Simulation summary

We ran HSE06 on a thin (11-20)-oriented layer of TiV2C2 (thickness t ≈ 7 Å (ordered-cell indices)) and found that its near-Fermi-level density of states (DOS, window half-width ≈ 0.2 eV) is 0.351 states/eV per atom.